Computed values

(101)-oriented cupric oxide surface in P42/mmc, No. 131, film thickness 5.1 Å by PW91 → work function 5.82 eV [lab value: CuO (C2/c): work function = 5.34 eV (photoelectric threshold of semiconductor, surface possibly not fully clean)]